Calculated properties

Task: estimate the r²SCAN result for orthorhombic BiHf (Cmcm, #63).
Answer: calculated VBM–CBM gap 0.00 eV

Q: What does r²SCAN give for rhombohedral Ta7Ti (R-3m, #166) (remark: the magnetic order is undecided)?
A: The total magnetic moment per atom is 0.09 μ_B/atom.

Task: estimate the r2SCAN+rVV10 result for the (021) surface of KBaCu2Sb2 (Pnnm).
Answer: surface energy 0.75 J m⁻²

Task: estimate the r²SCAN result for cubic Ru7Zr4As6 (Im-3m, #229).
Answer: bulk elastic modulus 205 GPa

Q: What does derived from displacements and Berry phases for the dielectric response (r2SCAN) give for monoclinic Gd2O3 (C2/m, #12)?
A: The average frequency ω_avg of the polar lattice vibrations is 63 1/cm.

Q: What does r²SCAN give for monoclinic MoLu2O6 (P2/c, #13)?
A: The mass per unit volume is 8.43 g/cc, the formation energy ΔE_cp relative to the most competing phases is -29 meV atom⁻¹ and the cohesive energy E_c is 6.64 eV atom⁻¹.

Q: What does GGA-PBEsol give for ZnAlSbTe (R3m) (compare: mixture)?
A: The GGA-PBEsol atomic volume is 28.58 A^3/atom and the PBEsol formation energy is -0.254 eV atom⁻¹.

Q: What does G0W0@r2SCAN give for MoO3 (Amm2) (gap: G0W0)?
A: The calculated minimum direct G0W0 band gap without excitonic effects is 4.04 eV.

Q: What does r²SCAN give for HfCuSn (P63mc)?
A: The mass per unit volume is 10.88 g/cc, the formation energy ΔE_cp relative to the most competing phases is -12 meV atom⁻¹, the cohesive energy E_c is 4.80 eV atom⁻¹ and the electronic DOS g(E_F) is 0.33 per eV per atom.

Q: What does r2SCAN+rVV10 give for trigonal Au3AsS3 (P-3m1, #164)?
A: The mass per unit volume is 6.72 g/cc, the formation energy ΔE_cp relative to the most competing phases is 46 meV atom⁻¹ and the cohesive energy E_c is 3.45 eV atom⁻¹.

Task: estimate the HSE result for monoclinic GaAg2RbCs2S4 (P21/c, #14).
Answer: calculated minimum vertical gap between the valence and conduction bands 3.02 eV

Task: estimate the HSEsol result for orthorhombic Ge5Si3Se8S8 (P222, #16).
Answer: E_form -0.46 eV atom⁻¹

Task: estimate the r2SCAN+rVV10 result for monoclinic Ta10Sb5As2Te (Pm, #6).
Answer: total magnetic moment per atom 0.00 μ_B/atom

Task: estimate the r2SCAN+rVV10 result for monoclinic YAl3B3O12H3 (Cc, #9).
Answer: E_form -2.74 eV atom⁻¹

Task: estimate the r²SCAN result for the (110) surface of ErWB4 (Cmmm).
Answer: WF 4.51 eV

Q: What does Boltzmann equation in the hybrid HSE06 give for cubic NiO (Fm-3m, #225) (temperature: 300)?
A: The mode-averaged relative phonon linewidth ⟨Γ/ω⟩ (HSE06 + BTE, 300 K) is 1.52 % and the wave-like tunneling fraction of κ_L at room temperature from the Boltzmann transport equation with HSE06 is 0.37 %.